Calculated properties

gas-phase dissociative ionization e⁻ + Ta(OMe)2 → Ta(OMe) + OCH3⁺ (rearranged) + 2 e⁻ by r²SCAN-D4//ωB97X-D3(BJ) (remark: not checked against measurements; a ground state's spin is unsure) → thermochemical threshold Eth(0 K) 12.98 eV
beta-Si3N4, point defect As(Si), energetically preferred configuration in each charge state by hybrid DFT (HSE06) (remark: not checked against measurements) → (+/−) charge transition level above the VBM 3.13 eV, pressure coefficient of the energy separation from the VBM up to the (+1/-1) level 8 meV/GPa, linear pressure coefficient of E_CBM − ε(+1/-1) 6 meV/GPa
short-circuited W(111)/Hf0.5Zr0.5O2(001)/W(111) capacitor with a polar Pca2_1 film, 8 cation monolayers, no alloy disorder, single-domain state, abrupt contacts to bcc W strained onto the film, P defined relative to centrosymmetric cubic fluorite by LDA on r²SCAN+rVV10 geometries (remark: the same calculation in r2SCAN+rVV10 missed its lab check; the electrode is strained by up to 6.7%; includes any change in the interface's bonding) → change in electron barrier height on polarisation reversal (pointing away from the electrode minus towards it) -0.58 eV
reaction Si2* → 2 Si* on Si-terminated NiSi2(111) by harmonic transition-state theory on r²SCAN+rVV10//rev-vdW-DF2 (remark: the same calculation in rev-vdW-DF2 missed its lab check on barriers) → log10 of the reverse rate constant in s⁻¹ at 300 °C, per site at unit coverages 4.9
wurtzite AlN [P63mc], K on Al's site, charge -2, no free-carrier scattering, 1e20 defects/cm³, 300 K, relaxation-time approximation by r²SCAN + T-matrix and Boltzmann transport (remark: this method missed its lab check on dopants that give free carriers; the defect's scattering is probably a little low) → phonon frequency at 50% cumulative lattice thermal conductivity 3.3 THz, phonon mean free path Λ corresponding to a normalized cumulative thermal conductivity of 50% 130 nm
GaMe3 adsorbed on bare monoclinic HfO2(-111), coverage 0.76 per nm², intact by HSE06-D3//r²SCAN+rVV10 (remark: not checked against measurements) → adsorption energy E_ads (negative = exothermic) -1.68 eV
θ-Al2O3, nearest-neighbor V(O)–N(O) pair, energetically preferred configuration in each charge state by DD-r²SCAN (remark: not checked against measurements) → lowest diagonal component of the elastic dipole tensor in its principal axes, for charge state -1 and a Fermi level at the valence band edge (positive if it swells the crystal) -2.2 eV, intermediate principal component of the defect elastic dipole in charge state -1, Fermi energy at the valence-band maximum, positive for a defect that expands the host 2.4 eV, P_max(q = -1, EF = E_VBM), largest eigenvalue of the elastic dipole tensor (positive = expansion) 5.4 eV
otherwise H-covered Ge(110), reaction SiH2Cl2(g) → SiH2Cl* + Cl* (dissociative adsorption) at two bonded surface atoms (bare Ge and bare Ge), 1.36 nm² cell by r²SCAN+rVV10 → transition-state interatomic distance of the Si–Ge bond made in the reaction 2.67 Å, transition-state interatomic distance of the Cl–Ge bond made in the reaction 2.41 Å, TS bond length of the Si–Cl bond that is cleaved 2.35 Å, lower limit of the transition-state imaginary frequency 129 cm-1
Pt [Fm-3m], B step (close-packed, with a triangular microfacet) on the (111) surface, unreconstructed, one layer high, from the vicinal (775) surface with terraces 15.2 Å wide by DFT (PBEsol) → reduction in step energy per period due to relaxation 331 meV, total coordination deficit per step period relative to the terraces (r_cut = 3.32 Å) 2, repeat distance along the step 2.77 Å, height of the surface step 2.26 Å
melt-quenched amorphous InGaZnO4 (quench rate 270 K/ps), 14 non-hydroxyl O atoms (those within 4 Å of the defect) at interstitial H (charge -1; as a hydroxyl; nearest metals Ga at 2.2 Å, Ga at 2.3 Å, Ga at 2.6 Å, Zn at 2.7 Å and Ga at 2.8 Å) by DFT (r2SCAN) (remark: not checked against measurements; a learned potential made the glass; metals trap two of the electrons, and in HSE06 such forms are almost never as stable as charge +1; includes a lasting rearrangement of the glass; without the cell's charged background, about 0.2 eV higher per unit of positive charge) → mean initial-state chemical shift in O 1s binding energy with respect to the same sites in the defect-free host 0.21 eV
MoP [P-6m2], Co impurity, element-rich limits at μi = μi(pure element) or where a vacancy formation energy reaches zero, other compounds neglected by DFT (r2SCAN) (remark: this method missed its lab check) → equilibrium activation energy Q for diffusion via Mo vacancies in the Mo-rich limit, measured from its lowest-energy site 5.97 eV, Q (V_Mo mechanism, equilibrium, P-rich, from the most stable site) 4.56 eV
Al(C2H5)2* + RuCl4* → Al(C2H5)2Cl* + RuCl3* step on the (100) surface of RuAl with Al termination by rev-vdW-DF2 (remark: this method missed its lab check) → Ea relative to separately adsorbed reactants 0.13 eV
MgCl2 surface with (10-14) orientation, reaction Mg* + Cl* + CH4(g) → Mg(CH3)* + HCl(g) at a top Mg atom (originally bonded to 5 Cl), surface unit cell of 1.56 nm² by HSE06-D3(BJ)//r²SCAN+rVV10 (remark: not checked against measurements) → reaction energy of the ligand's uptake 2.81 eV
zinc-blende Si0.5Ge0.5, point defect Ru(Si), ordered alloy, lowest-energy configuration for each charge state by DFT (r2SCAN) (remark: the same atoms are lower as another defect; not checked against measurements) → ΔV_rel (q = -1, EF = EV) -0.1 Å^3, relaxation volume for q = -1, EF at the CBM 2.7 Å^3, biaxial strain coefficient of the defect formation energy ((001) plane, tensile positive), lowest value over all orientations, charge state -1, Fermi energy at the valence-band edge -35 meV/%, largest (most positive) strain derivative of the formation energy among defect orientations, (001) biaxial tension, charge state -1, Fermi level at the valence band maximum 19 meV/%, strain sensitivity of the defect formation energy under [110] uniaxial tensile stress, signed minimum over orientations (q = -1, Fermi level at VBM) -54 meV/%, maximum strain derivative of the defect formation energy over orientations, uniaxial tension along [110], charge state -1, Fermi level at the VBM 21 meV/%
hydroxylated (101) surface of α-cristobalite SiO2, 4.9 OH nm⁻², all single silanols, reaction O-MoCl4* + HCOOH → O-MoCl3(O2CH)* + HCl (co-reactant's ligand exchange; following O-H* + MoCl5 → O-MoCl4* + HCl; the grafted Mo is bonded to one O of the surface), surface cell area 1.63 nm² by HSE06-D3(BJ)//r²SCAN+rVV10 (remark: r2SCAN+rVV10 missed its lab check on barriers; a lower path may exist) → activation barrier relative to the adsorbed state 0.93 eV, transition state energy with respect to the isolated reactants 0.12 eV, energy barrier of the reverse surface reaction, from adsorbed products 0.17 eV
amorphous multicomponent oxide with In, Ga and Zn cations in a mole ratio of 2:1:2, In atom (bonded to 6 O; 2.77 Å from the defect) at interstitial H (charge +1; as a hydroxyl; nearest metals In at 2.6 Å, Zn at 2.7 Å, In at 2.7 Å, In at 2.7 Å and In at 2.8 Å) by DFT (r2SCAN) (remark: such values missed their lab check, which had only other elements; a learned potential made the glass) → ¹¹⁵In NQCC (C_Q) 190 MHz, quadrupolar asymmetry 0.84
reaction SiHOCH(CH2N(CH3)2)(CH3)* → SiOCH(CH2N(CH3)2)(CH3)* + H* on Ni/Si-terminated NiSi(010) (axes b < a < c) by optB88-vdW//rev-vdW-DF2 (remark: the same calculation in rev-vdW-DF2 missed its lab check; the surface itself rearranges; the barrier may be too low, as DFT didn't follow the whole path) → energy barrier for the surface reaction from the adsorbed initial state 0.68 eV
MgCu2-type YPt2, crystal structure from r2SCAN by PBEsol + Boltzmann transport with a constant mean free path (remark: the same calculation in r2SCAN missed its lab check) → normal Hall coefficient at 295 K (low field, negative for n-type conduction) 2.62 ×10⁻¹⁰ m³/C
bare (100) face of TiN vs. amorphous SiO2 with 4.1 OH per nm², initial uptake of MoCl5 after the inhibitor (dimethylamino)trimethylsilane (100 Pa; a full layer wherever it stays), at 10 Pa precursor by transition-state theory on rev-vdW-DF2//r²SCAN+rVV10 (no better than guessing on published processes) (remark: this method missed its lab check on sticking probabilities; first steps on ideal surfaces, not a film's selectivity; one patch of a glass that a learned potential made; the slab has a lower form; this approach missed its lab check on selectivity) → orders of magnitude in uptake-rate ratio, TiN(100) over SiO2, at 250 °C 17.3
tetragonal Mo5Si3, (101) single crystal, transport along [11-1], fully diffuse surface scattering (p = 0) by r²SCAN + a Boltzmann size-effect model (remark: not checked against measurements; its bulk resistivity comes from a calculation that missed its lab check) → 295 K resistivity of a square nanowire, 5 nm × 5 nm cross-section 65.2 uOhm cm, 295 K resistivity of a square nanowire, 10 nm × 10 nm cross-section 52.6 uOhm cm, 295 K resistivity of a square nanowire, 20 nm × 20 nm cross-section 46.3 uOhm cm
perovskite SrTiO3 with 1 V_Ti + 2 V_O per 4 f.u., relaxed to zero stress, lowest-energy configuration sampled, SG P1 by r²SCAN+rVV10 (remark: not checked against measurements) → effective coordination number of Ti 4.8, maximum displacement of titanium atoms from their ideal sites 0.31 Å, maximum displacement of oxygen atoms from their ideal sites 0.57 Å
tetragonal (P42/nmc) phase of HfO2 doped with Cr on 6.25% of cation sites, with 1.56% of the O sites vacant for charge compensation, stress-free, Hf30Cr2O63 SQS supercell, one configuration by r²SCAN+rVV10 (remark: the tetragonal cell is distorted, and is tetragonal only on average) → ρ 10.084 g/cm3, effective polar phonon frequency 164 cm-1
ordered Ga0.125Al0.875N [Cm], point defect Cr(Ga), alloy with an ordered atomic arrangement by r²SCAN with HSE06 band edges (remark: such peaks were too low in GaN; this method missed its lab check on levels) → luminescence band maximum for radiative capture of a hole by the defect with charge 0 2.07 eV
the Co adatom on Si-terminated fluorite CoSi2(311), ideal cut, lowest-energy termination by DFT (PBEsol) (remark: not checked against measurements; its lowest form is Si vacancy plus Si adatom plus Co adatom; this ideal face wouldn't be stable in equilibrium) → effective formation energy (stoichiometric bulk reference, 300 °C) 0.59 eV
gas-phase reaction AlMe2(hfac) → AlMe2 + hfac, hfac: hexafluoroacetylacetonato by PBE0-D3(BJ) (remark: not checked against measurements) → DH_298 (bond dissociation enthalpy) 567.1 kJ/mol, reaction entropy at 298 K and 1 bar 216 J/(mol K)
gas-phase reaction TeCl(OEt) → TeCl + OEt by PBE0-D3(BJ) (remark: not checked against measurements; spin-orbit coupling is treated only roughly) → DH_298 (bond dissociation enthalpy) 205.3 kJ/mol, reaction entropy at 298 K and 1 bar 162 J/(mol K)
1,3-diisopropyltriazene adsorbed on bare Cu(111), coverage 0.67 per nm², intact by rev-vdW-DF2 (remark: the same calculation in r2SCAN+rVV10 missed its lab check) → adsorption energy E_ads (negative = exothermic) -1.27 eV
H-terminated Si(001)-(2×1) apart from the reaction site, with one subsurface C atom directly below the reaction site, reaction Cl* + H* → HCl(g) (recombinative desorption) at neighbouring atoms of two dimers in one row (Si-Cl and Si-H), surface cell area 2.36 nm² by transition-state theory on RPBE//r²SCAN+rVV10 (remark: r2SCAN+rVV10 missed its lab check on barriers; the products lie above the transition state; the saddle may be that of another motion) → lg(k/s⁻¹) at 400 °C -6.1, lg(k/s⁻¹) at 600 °C -1.6, lg(k/s⁻¹) at 800 °C 1.3, lg(k/s⁻¹) at 1000 °C 3.3
ScCu2 [I4/mmm], crystal structure from r2SCAN by LAK + Boltzmann transport with a constant mean free path (remark: the same calculation in r2SCAN missed its lab check) → low-field ordinary Hall constant at 295 K for a field applied along the a direction (positive if hole-like) -1.49 ×10⁻¹⁰ m³/C, normal Hall coefficient at 295 K in a weak magnetic field parallel to c (negative for n-type conduction) 2.58 ×10⁻¹⁰ m³/C, ordinary RH at 295 K (low-field limit, directional average, negative if electron-like) -0.132 ×10⁻¹⁰ m³/C
gas-phase reaction SiH2I2 → SiHI + HI by PBE0-D3(BJ) → absolute value of the TS imaginary frequency 432 cm-1, Si-H bond length in the transition state (breaking bond) 2.419 Å, Si-I bond length in the transition state (breaking bond) 3.191 Å, forming I-H bond distance at the TS 1.634 Å
conversion of [Ru(H2O)6]²⁺ to dissolved [Ru(C2O4)(H2O)4] in water with uptake of one C2O4²⁻ and loss of 2 H2O, ligand, in any protonation state: oxalate by ωB97M-V/SMD//B3LYP-D4 with no outer waters (remark: this method missed its lab check; the method's mean absolute error on like measurements is 8.1 log units) → binding constant expressed as log10 K at 25 °C 15.4, standard free energy of reaction (ΔG°_r, 25 °C) -87.7 kJ/mol
fluorinated bixbyite In2O3(111), with 3.4 F per nm², reaction In(hfac)* + 2 F* → In vacancy + InF2(hfac)(g) at a top In atom (originally bonded to 3 O and 3 F), 1.78 nm² cell by ωB97M-V//r²SCAN+rVV10 (remark: not checked against measurements; a state may be metastable) → etch product desorption energy 5.96 eV